InGaAlBAs₄ (I4̄, No. 82) | PET-OMAD-S (machine-learned potential) | Voigt–Reuss–Hill shear modulus 39.08 GPa | polycrystalline Young's modulus (Hill) 99.73 GPa | c11 112.1 GPa | c12 56.77 GPa | c13 55.77 GPa | c33 107.4 GPa
Pt₃Se₄S₄ (R3, No. 146) | PBEsol | mean density of states in a window of roughly ±0.4 eV centred on E_F 0.606 states/eV per atom | highest zone-center phonon frequency of the computed cell 295.5 1/cm
Ag₄Ni (Fmmm, No. 69) | PBEsol | atomic volume 15.3 Å3/atom
K4H3F (I4/mmm) | SevenNet-0 (machine-learned potential) | E_f -0.81 eV per atom
HfTiMnPd (P4mm, No. 99) | MS-PBEl | atomic volume 15.4 Å3/atom
Au₃BiTe₄ (C2/m, No. 12) | PET-OMAD-S (machine-learned potential) (remark: without LO-TO splitting) | highest-frequency Γ mode without LO–TO splitting 164 1/cm
Na₂MgZnSbAs (Pmm2, No. 25) | AM05 | atomic volume 24.1 Å3/atom
SrCaCdAsSb (Cmc21), +2% uniaxial strain along [100], other dimensions held | MACE-MPA-0 (machine-learned potential) | lowest zone-centre optic mode frequency (negative when imaginary) 43.03 1/cm
Mg₂ZrCu₄Ge (P4/mmm, No. 123) | PBEsol | c33 147.7 GPa | c44 65.18 GPa | polycrystalline Poisson's ratio ν (Hill average) 0.286 | longitudinal sound velocity v_l (polycrystalline) 5.066 km/s | isotropic aggregate V_S 2.775 km/s | Debye temperature (elastic) 373.0 K
RuCoGa2 (C2/m) | r2SCAN+rVV10 | atomic volume 12.5 Å3/atom
In₄BPAs₄ (Imm2, No. 44) | GFN1-xTB (tight binding) | lowest zone-centre optic mode frequency (negative when imaginary) -134.7 1/cm
Pb5SSe4 (C2/m) | GAM (remark: doubtful) | hole effective mass m_h* harmonically averaged over directions 0.195 m0
CuSiO3 (Pmma), +3% uniaxial strain along [010], other dimensions held | rVV10 (remark: not the ground state) | magnetic moment 0.20 μ_B/atom
B2 RhGa (Pm-3m) | SOGGA11 | mean density of states in a window of roughly ±0.2 eV centred on E_F 0.472 states/eV per atom | Fermi-surface average of v_F 4.353 10⁵ m/s
Cd₂HgSeTe₂ (P3m1, No. 156) | revTPSS | atomic volume 33.3 Å3/atom
Co₂SnGe₂ (P3̄m1, No. 164) | TM (remark: doubtful: the cell isn't fully relaxed) | E_f -0.14 eV per atom
Zn₅SnSi (P4/mmm, No. 123), on the lattice of Pd5SnSi | HSE06 | mean density of states in a window of roughly ±0.2 eV centred on E_F 0.256 states/eV per atom
CaAg₃Ga₂ (Cmmm, No. 65), +2% biaxial strain in the (001) plane | WC | theoretical energy gap 0.00 eV
Pb₃SnO₆ (R3̄, No. 148), at 6 GPa | PBEsol0 (remark: without LO-TO splitting) | highest-frequency Γ mode without LO–TO splitting 768 1/cm
In₄GaNAs₄ (I4̄, No. 82) | HSE06 | lowest zone-centre optic mode frequency (negative when imaginary) 64.69 1/cm
Hg₄Te₃Se (Pm, No. 6) | rVV10 | E_f -0.05 eV per atom
BaSnF₆ (R3̄m, No. 166), +1% uniaxial strain along [11-20] | HSE06 | theoretical energy gap 7.60 eV
Mg₄Bi₂AsPO₁₂ (Amm2, No. 38) | LDA (remark: doubtful) | hole effective mass m_h* harmonically averaged over directions 2.214 m0
WNiCu₂ (P4mm, No. 99) | MACE-MPA-0 (machine-learned potential) | E_f 0.10 eV per atom
Ti₂Ni (I4/mmm, No. 139), +1.2% biaxial strain in the (001) plane | LDA (remark: without LO-TO splitting) | highest-frequency Γ mode without LO–TO splitting 331 1/cm
Na2Li2Cl3Br (P4/mmm) | BEEF-vdW | bulk modulus B_0 26 GPa
W2CrFe (Fm-3m) | PBEsol+DMFT | maximum dynamically screened moment of a d shell in the paramagnetic state 1.489 μB | largest instantaneous d-electron local moment 2.128 μB
N₂IBrCl₂ (P1̄, No. 2) | PET-OMat-S+D3(BJ) (machine-learned potential) | Voigt–Reuss–Hill shear modulus 2.88 GPa | polycrystalline Young's modulus (Hill) 7.23 GPa | highest zone-center phonon frequency of the computed cell 2424 1/cm | mixing energy relative to NBrCl and NICl in the P1̄ structure -0.278 meV per atom | polycrystalline Poisson's ratio ν (Hill average) 0.257
Ba₂AgCuAl₆ (R3̄m, No. 166) | OFR2 (remark: doubtful: it includes the strain energy of another functional's geometry) | E_f -0.17 eV per atom
ZrNbTiN3 (P-3m1) | PBEsol | lowest zone-centre optic mode frequency (negative when imaginary) 82.67 1/cm
CaTlSeCl (R3m, No. 160), on the lattice of CaTlSeBr | r2SCAN+rVV10 (remark: without LO-TO splitting) | highest-frequency Γ mode without LO–TO splitting 221 1/cm
ZnHgSnGeP4 (I-4) | PBEsol | CBM effective mass 0.05 m0